Simulation summary

| crystal | space group | theory | remark | mixing energy relative to Pb3Si3N8 and Hf3Si3N8 in the C2 structure [meV/atom] |
|---|---|---|---|---|
| Hf2PbSi3N8 | C2 | SCAN | doubtful: it includes the strain energy of another functional's geometry | 32.33 |